Formula	Space group	Theory	Formation energy [eV/atom]
Ba2ThHfO6	Fm-3m, cubic	r2SCAN meta-GGA	-3.59
Mn2I3F	C2, monoclinic	r2SCAN+U+rVV10	-1.26
Nb4VGeB2	I4/mcm, tetragonal	r2SCAN meta-GGA	-0.70
YTh2SiN5	P4/ncc, tetragonal	r2SCAN meta-GGA	-1.71
AsCl5	P1	r2SCAN+D3	-0.61
Cu3FeF6	P-31m	r2SCAN+U	-1.73
BaSrRu2O6	P4/mmm, tetragonal	r2SCAN meta-GGA	-2.02
La2CuZrO6	P2_1/c, monoclinic	r2SCAN meta-GGA	-3.14
CuAl2Cl7	Cc, monoclinic	r2SCAN+rVV10	-1.58
MoNi7	Fm-3m, cubic	DFT (PBE)	0.03
PbZrF6 (lead hexafluorozirconate)	Fm-3m, cubic	DFT (PBE)	-3.25
Ba2FeTiO6	R3m, rhombohedral	r2SCAN meta-GGA	-2.84